{"compound": "TlRhF6", "space_group": "R-3, no. 148", "method": "r²SCAN+SOC", "remark": "doubtful", "harmonic average of the effective mass of holes over crystal directions [mₑ]": 7.476}
{"compound": "In3AlAs2Sb2", "space_group": "Fmm2", "method": "PET-OMAD-S (machine-learned potential)", "remark": "without LO-TO splitting", "highest phonon wavenumber at q = 0 (without LO–TO splitting) [cm-1]": 312}
{"compound": "Sc3HfZr2Ni6", "space_group": "C2/m", "method": "HSE06 hybrid DFT", "atomic volume [Å³/atom]": 16.0}
{"compound": "MgZn7S7Se", "space_group": "P3m1", "system": "on the lattice of CdZn7S7Se", "method": "GW (G0W0 from PBE)", "calculated VBM–CBM gap [eV]": 3.02}
{"compound": "Rb5NaSOTe", "space_group": "P4mm", "method": "DFT (PBEsol)", "remark": "doubtful", "static k value": 8.6}
{"compound": "Mg5Hg3S8", "space_group": "P3m1, no. 156", "method": "DFT (PBEsol)", "CBM effective mass [mₑ]": 0.14}
{"compound": "LaGaSi", "space_group": "P-6m2, no. 187", "method": "r2SCAN meta-GGA", "crystal density [g/cm³]": 5.829}
{"compound": "Ta5Ru", "space_group": "C2/m, no. 12", "system": "+3% uniaxial strain along [010]", "method": "HSE06 hybrid DFT", "calculated VBM–CBM gap [eV]": 0.00}